r²SCAN on HSE06 geometries run on beta-Si3N4 (space group P63/m, No. 176), Al(Si)-H(i), charge -1, spin 1/2, about Cs symmetry, nucleus: N with 3 Si at 1.74 Å, 2.51 Å from the atom with the most spin (remark: this charge is never the stable one; in a test radical the isotropic part was over 25% off the all-electron value) finished: ¹⁴N isotropic hyperfine coupling constant = 5.49 MHz, ¹⁴N anisotropic hyperfine constant b (A∥ = a + 2b) = 2.50 MHz